Calculated properties

r2SCAN+rVV10 gives Sb-121 Moessbauer spectrometry of monoclinic Br12 Sb2 Tl5 in #12 an isomer shift against InSb (Sb) of -9.70 mm/s, a quadrupole coupling (Sb) of 4.84 mm/s, a field gradient Vzz (Sb) of -11.0 ×10²¹ V/m² and a field gradient's asymmetry (Sb) of 0.21.